First-principles data

## (010)-oriented orthorhombic TiNb2N3 surface (space group Cmcm), slab thickness = 15.3 Å
r2SCAN+SOC results
workfunction: 3.71 eV

## trigonal Nb3W2C2N3 (space group P3m1)
SevenNet-l3i5 (machine-learned potential) results
K0: 343 GPa

## trigonal InGa3Se3S (space group P3m1), neutral vacant Ga site (VGa) (next to 1 Ga and 3 Se), vs. pure elements, 32 atoms/cell
PBEsol+D3 results
remark: doubtful: it includes the strain energy of another functional's geometry
E_f: 2.44 eV

## (010)-oriented monoclinic Ge3SSeTe surface (space group Cm), slab thickness = 7.9 Å
PET-OMAD-S (machine-learned potential) results
specific surface energy: 0.29 J m-2

## tetragonal KLi2PS4 (space group I-42m)
DFT (PBEsol) results
computed direct gap Eg,dir: 2.430 eV

## hexagonal InS (space group P63/mmc)
PBE+D3(BJ) results
formation energy from the elements: -0.61 eV per atom
measured: InS (Pnnm): formation enthalpy -133.9 kJ/mol (298 K)

## monoclinic Hf2CN (space group C2/m)
r2SCAN meta-GGA results
remark: doubtful: it includes the strain energy of another functional's geometry
formation energy from the elements: -1.58 eV per atom

## (100)-oriented tetragonal AgCuIn4 surface (space group I422), slab thickness = 10.3 Å
vdW-DF-cx results
electronic DOS in a window of about ±0.2 eV centered on the Fermi energy: 0.490 states/eV per atom

## orthorhombic LiBC5 (space group Amm2), neutral N in an interstitial position (N_i), vs. pure elements, 28 atoms/cell
WC results
remark: doubtful: it includes the strain energy of another functional's geometry
E_f: 2.73 eV

## (100)-oriented tetragonal NbCrC surface (space group P4/nmm), slab thickness = 7.7 Å
r2SCAN meta-GGA results
electronic DOS in a window of about ±0.2 eV centered on the Fermi energy: 0.730 states/eV per atom

## monoclinic Cd2SbPS6 (space group Cm), sheet, 1L nanosheet
PBE+D3(BJ) results
hole effective mass (harmonic mean over directions): 0.611 m_0

## (110)-oriented tetragonal NbRu2Al surface (space group P4/mmm), slab thickness = 4.4 Å
DFT (PBE) results
electronic DOS in a window of about ±0.2 eV centered on the Fermi energy: 0.991 states/eV per atom